Simulation summary

We ran DFT-r2SCAN on Rb₂K₂HgP₂ (R3̄m) and found that its wavenumber of the lowest-lying optical phonon at the Brillouin zone centre (negative if imaginary) is 46.09 cm-1.
When Ba₂TiSnO₆ (Pmm2) is calculated with B3LYP+SOC, the theoretical smallest valence-to-conduction band gap at the same k-point is 4.388 eV.
We ran DFT-PBEsol on InTa₃Bi₅ (P6/mmm) (in the unit cell of InTi₃Bi₅) (remark: doubtful) and found that its DOS within ~0.2 eV of EF is 0.526 states/eV per atom.
We ran DFT-PBEsol on Pt₃Mg (I4/mmm) and found that its Debye temperature (elastic) is 288.7 K.
We ran SevenNet-0 (machine-learned potential) on MnRhNiIn (Pmmm) and found that its formation energy from the elements is -0.22 eV/atom.
When PtCd₃ (I4/mmm) is calculated with DFT-PBEsol, the theoretical band gap Eg is 0.00 eV.
When SbInF6 (R-3) is calculated with DFT-r2SCAN, the cell volume per atom is 16.0 Å3/atom.
When NbW2Mo4 (C2/m) (-1.6% uniaxial strain along [001]) is calculated with DFT-PBEsol (remark: doubtful), the E(ε) − E(0) is 4.219 meV atom⁻¹.
When ordered Mg₀.₅Cd₀.₂₅Hg₀.₂₅Te (I4̄) is calculated with DFT-PBEsol, the electron effective mass m* is 0.11 m₀.
When V₂WMo₂ (R3̄m) is calculated with RPA@r2SCAN, the formation energy from the elements is -0.10 eV/atom.
We ran TM on L12 VCo₃ and found that its theoretical band gap Eg is 0.00 eV.
When NaCuBrI (P3m1) (on the lattice of AgCuBrI) is calculated with DFT-HSE06, the theoretical smallest valence-to-conduction band gap at the same k-point is 2.971 eV.